Calculated properties

rhombohedral Ga2PtIrNbHfLi2 (No. 160), gap: HSE06, wavelength: 1550, height: 310 / r2SCAN with the gap of HSE06, with independent particles / maximum refractive index over all polarization directions at a wavelength of 1550 nm: 4.18
CdI2-type HfS2 / r2SCAN with the gap of HSE06, with independent particles / maximum refractive index over all polarization directions at a wavelength of 1550 nm: 2.98